First-principles data

We ran our DFT code (PBEsol) on Si(001) + 1 Al + 2 O (structure 083788) and found that its E − E_start is 0.62 eV. When the (−111) facet of monoclinic HfO2 after addition of 2 chlorine, 2 fluorine and 2 hydrogen atoms (geometry 073700) is calculated with our DFT code (PBEsol), the E − E_start is -2.92 eV. When GaSb–AlSb alloy (40% AlSb) doped with Zn to 10^20.35 cm⁻³, grown at 695 °C, anion share 0.75 and a hydrogen partial pressure of 10^−4 bar, with a post-growth anneal at 350 °C is calculated with HSE (33% exact exchange) defect energies in mass action, the log10 of the hole concentration in cm⁻³ is 20.34, the log10 of the solid solubility limit in atoms/cm³ is 20.39 and the supersaturation of the dopant is -0.0244 eV. When MoNi6Si (No. 65) is calculated with r²SCAN, the formation enthalpy is -0.19 eV per atom. We ran VASP (PBEsol with hybrid band edges) on GaAs with 20% InAs, doped with 10^20.6 cm⁻³ Be and 10^19.7 cm⁻³ Se, grown at 900 °C with anion share 0.65 and found that its log10 of the hole concentration in cm⁻³ is 20.17, its acceptor level EA is 0.0191 eV, its log10 of the number of compensating elementary charges per cm³ is 19.97 and its supersaturation of the dopant is 0.0695 eV. When YRu2 (111) (No. 227) is calculated with RPBE, the nitrogen adsorption energy calculated with the RPBE functional is -0.86 eV. When Ba3SrO4 (No. 166) is calculated with r²SCAN, the mean atomic volume is 20.2 A^3/atom. We ran r²SCAN on MgO (magnesium oxide) and found that its theoretical density is 3.60 g cm⁻³, its signed distance to the hull of all other phases (positive above) is -1570 meV per atom and its energy of cohesion is 5.25 eV per atom. Measurements on it find a density of 3.58 g/cm³ (periclase, 298 K) and a cohesive energy of 1000 kJ/mol (not a direct heat of vaporisation).